According to DFT (LDA), IrCu₆Al in #166 has a cell parameter a of 4.042 angstrom and a unit-cell parameter c of 19.96 angstrom.
At the HSE06@PBE level, the (112̄0) surface of InAlPAs in #156 (10.3 Å thick film) shows a calculated minimum direct band gap of 1.974 eV.
According to DFT (r2SCAN), the (100) surface of In5P4As in Imm2 (6.4 Å film) (remark: doubtful: it includes the strain energy of another functional's geometry) has a surface energy of 0.73 J/m^2.
According to DFT-PBE, B2 ruthenium aluminide has a formation energy from the elements of -0.64 eV atom⁻¹. In the lab, it shows a formation enthalpy of -120 kJ/mol.
At the DFT (r2SCAN) level, the (001) surface of titanium dioxide (TiO₂) in #62 (18.0 Å thick film) shows a surface energy of 0.86 J/m^2. When TiO2 (rutile, P42/mnm) is measured, the mean surface energy is 2.2 J/m² (anhydrous surface).
At the DFT-PBE level, the (001) surface of lutetium tantalate (LuTaO₄) in #13 (5.2 Å thick film) shows a mean distance to the closest neighbouring atom of 1.920 angstrom, a film thickness (nucleus to nucleus) of 4.443 angstrom and a shortest interatomic contact of 1.830 angstrom.
According to DFT-PBEsol, the (11-20) surface of h-MgO in P63/mmc (10.5 Å film) has a surface energy of 1.24 J/m^2. In experiments on MgO (Fm-3m), the mean surface energy is 1.04 J/m² (powder, smoke particles, heat of solution).
At the DFT (r2SCAN) level, the (110) surface of HP3-silicon disulfide (13.6 Å thick film) shows an ionization potential of 7.03 eV.
According to SevenNet-0+D3(BJ) (machine-learned potential), a nanosheet of Hf₃S₅Se in #8 (1-layer-thick film) has a cleaving energy of 0.42 J/m^2.
According to MS2, Nb₆InPb in #200 (remark: doubtful: it includes the strain energy of another functional's geometry) has an excess enthalpy over a mechanical mixture of Pm3̄n Nb₃Pb and Pm3̄n Nb₃In of 2.300 meV/atom.
At the MACE-MPA-0 (machine-learned potential) level, In substituting for Y in Y3SiN4Br in P-43m (1 in 12) shows a substitution energy of 4.05 eV.
At the r2SCAN+D3(BJ) level, Ga₃AlN₂P₂ in #8 (remark: doubtful: it includes the strain energy of another functional's geometry) shows a formation energy from the elements of -0.52 eV atom⁻¹.
At the DFT-PBEsol level, the (010) surface of Y2GaSn2As in Amm2 (4.4 Å film) (remark: doubtful) shows a mean density of states in a window of roughly ±0.2 eV centred on EF of 0.512 states/eV per atom.
According to PBE+D3(BJ), Br_S (site 3 of 4) in NbW₂S₄Se₂ in #8 (substituted fraction x = 1/12) (remark: doubtful) has a mean density of states in a window of roughly ±0.4 eV centred on EF of 0.233 states/eV per atom.
According to DFT-PBE, BaSr₂TiMoO₈ in #160 (remark: doubtful) has a mh* (harmonic average over directions) of 1.567 m₀.
At the DFT-PBEsol level, neutral Cd_Mg in MgCdZn₂O₄ in #6 (vs. pure elements, 32 atoms/cell) shows an E_f of 3.34 eV.